{"formula": "Sn₂Pd₉Sb", "sg": "No. 123", "xc": "DFT (r2SCAN)", "spectral width of the hyperbolic regime [eV]": 0.00, "mean interband ε″ (800–2500 nm)": 39}
{"formula": "Ni₅HfGe", "sg": "No. 123", "xc": "DFT (r2SCAN)", "spectral width of the hyperbolic regime [eV]": 0.00, "mean interband ε″ (800–2500 nm)": 30}